First-principles data

We ran r2SCAN ΔSCF on r2SCAN+rVV10 geometries on a surface Ta atom (bonded to 5 N, and to Cl of the adsorbate; 0.6 Å below the adsorbate-free surface's top heavy atom; one of 2 alike) beside intact adsorbed BCl3 on TaN(100) (cubic, clean, distorted) (adsorbed at a surface density of 0.65 × 10¹⁴ per cm²) (remark: its lab check passed, but had no case like this; the thin slab distorts; the surface is metastable, as it has a lower form; the slab is probably too thin, so it may be 0.4 eV off; its calibration, in a metal, may not carry over; a bond of the surface opens) and found that its EB(Ta 4f7/2) (EF = 0, calibrated to one experimental line) is 23.87 eV.